First-principles data

Crystal  Space group  Theory  Result
CuCrSe2  R3m  HSE06  E$_{form}$ -0.65 eV/atom
Mg$_2$PRh  Fm$\bar{3}$m, no. 225  r2SCAN  atomic volume 15.4 Å³ per atom